PBEsol predicts that Si: the Si(001) surface with 3 O and 1 H added, structure 530e81 has a ΔE vs. initial structure of -0.24 eV.